{"formula": "amorphous SiO2 with 4.1 OH per nm²", "case": "C atom (in C3H8HfN; bonded to 3 H and C) of the adsorbed product of the step O-H* + (O)2Hf(NEtMe)2* → (O)3Hf(NEtMe)* + HNEtMe (earlier: Hf(NEtMe)4 binds at O-H and loses NEtMe as HNEtMe, then the grafted group loses NEtMe as HNEtMe to another O-H), coverage 0.69 per nm²", "xc": "r2SCAN ΔSCF on r2SCAN+rVV10 geometries", "remark": "not checked against measurements; one small patch, and a learned potential made the glass; the surface is metastable, as it has a lower form; the product may have lower forms", "BE(C 1s) − BE(C 1s of C bonded to 3 H and one C in Hf(NEtMe)4 gas) [eV]": 0.33, "initial-state part of the C 1s shift (relative to C bonded to 3 H and C in gaseous Hf(NEtMe)4) [eV]": 0.68, "final-state (screening) part of the C 1s shift (relative to C bonded to 3 H and C in gaseous Hf(NEtMe)4) [eV]": -0.35}